First-principles data

With LDA, we obtain for WC-type ZrSe (No. 187) a calculated band gap of 0.00 eV.
With HSE06, we obtain for the (010) surface of InAlSe2 (C2/c) (12.1 Å film) a calculated band gap of 0.94 eV.
Calculations on Al3ScSe4Te2 (No. 5) with rVV10 yield a calculated band gap of 0.50 eV.
Calculations on the cadmium carbodiimide(11-20) surface (No. 166) (8.8 Å thick film) with sX-LDA yield a calculated band gap of 2.86 eV.
Calculations on the anti-K2NiF4-type K4OBr2(100) surface (12.8 Å thick film) with PBEsol yield a calculated band gap of 0.95 eV.
Calculations on Ga2PSb (No. 156) with HSE06 yield a calculated band gap of 0.00 eV.
Calculations on the Al8Au(001) surface (No. 139) (4.0 Å thick film) with HSE03 yield a calculated band gap of 0.00 eV.
With PBE0-1/3, we obtain for Hg3CdSe4 (No. 215) a calculated band gap of 1.38 eV.
With r2SCAN, we obtain for the Ga4Ag5(100) surface (No. 139) (9.9 Å thick film) a calculated band gap of 0.00 eV.
With HSE12, we obtain for the CoZr3Ge2(001) surface (No. 62) (15.6 Å thick film) a calculated band gap of 0.00 eV.
Calculations on the (110) surface of Nb2MoNi (P4/mmm) (6.8 Å film) with HSE06 yield a calculated band gap of 0.00 eV.
With HISS, we obtain for the V4SbSe8(001) surface (No. 216) (5.1 Å thick film) a calculated band gap of 0.00 eV.